Calculated properties

formula & symmetry & system & theory & remark & result \\
\hline
V$_{8}$Pd & I4/mmm & at 3 GPa & HSE06 & - & calculated band gap 0.00 eV \\
HfAuCoZn & F$\bar{4}$3m & - & PBEsol & not the ground state & magnetic moment 0.21 μB per atom \\
MnZn$_{3}$N & P4/mmm & - & LDA & - & magnetic moment 0.54 μB per atom \\
strontium dialuminate (SrAl$_{4}$O$_{7}$) & C2/c & ε_[010] = -1%, uniaxial & r2SCAN & without LO-TO splitting & highest zone-center phonon 971 cm⁻¹ \\
In$_{2}$Al$_{5}$As$_{4}$P$_{3}$ & R3m & biaxial ε$_{∥}$ = -0.5%, (0001) plane & r2SCAN & - & strain normal to the (0001) plane 0.259 % \\
barium phosphide (Ba$_{3}$P$_{2}$) & P$\bar{3}$m1 & - & LDA & - & volume 33.4 Å³ per atom \\
BaCdGa$_{3}$ & I$\bar{4}$m2 & - & PET-MAD-S 1.6 (machine-learned potential) & - & shear modulus (Hill average) 31.42 GPa; Young's modulus (Hill average) 76.79 GPa; elastic constant C11 80.53 GPa; elastic constant C12 23.77 GPa; elastic constant C13 32.13 GPa; elastic constant C33 77.63 GPa \\
FePtCoNi$_{5}$ & P4/mmm & - & HSE06 & - & magnetic moment 1.26 μB per atom \\
LaMg$_{4}$Ge$_{3}$ & P4/mmm & - & vdW-DF-C09 & - & volume 22.0 Å³ per atom \\
NbTiMo$_{4}$ & P3m1 & - & PET-MAD-S 1.6 (machine-learned potential) & - & lowest optical phonon at the zone centre (negative if imaginary) 162.7 cm⁻¹ \\
Y$_{2}$CuZnAs$_{2}$O$_{2}$ & P$\bar{4}$m2 & - & PBEsol & - & calculated band gap 0.00 eV \\
Tl2ZnGeS4 & I-42m & - & LDA & - & elastic constant C13 22.99 GPa; elastic constant C33 121.1 GPa; elastic constant C44 12.10 GPa; Poisson's ratio (Hill average) 0.322; longitudinal speed of sound in a polycrystal 3.208 km/s; transverse speed of sound in a polycrystal 1.643 km/s \\